With ωB97M-V//ωB97X-D3(BJ), we obtain for gaseous VO(OH) (name: hydroxooxovanadium) (remark: the singlet is spin-contaminated, so the true gap is probably about twice this) a triplet-to-singlet electronic energy change of 0.41 eV. Calculations on pyridine adsorbed on amorphous SiO2 with 4.1 OH per nm² (1.45 nm² cell) with ωB97M-V//r2SCAN+rVV10 (remark: not checked against measurements; one patch of a glass that a learned potential made; the slab has a lower form) yield a molecular adsorption energy (negative if bound) of -1.12 eV. Calculations on the gas-phase reaction Ir(EtCp)(chd) → Ir(cyclo[C(CH2)CHCHCHCH])(chd) + CH3 (chd: 1,3-cyclohexadiene) with a collision-limit estimate on PBE0-D3(BJ) with Lindemann falloff (remark: not checked against measurements) yield an upper bound on the rate constant as log10(k/s⁻¹), 300 °C, 100 Pa N2 of -10.7. With HSE06 ΔSCF on r2SCAN geometries, we obtain for the H_i–S_Ge pair in germanium (at the measured lattice, charge +1, atom: Ge with 1 S at 2.39 Å and 3 Ge at 2.43 to 2.47 Å, 2.4 Å from the defect) (remark: such values missed their lab check; one k-point can split like atoms by about 0.3 eV) an E_B(Ge 2p) − E_B(Ge 2p, perfect crystal) of 0.81 eV.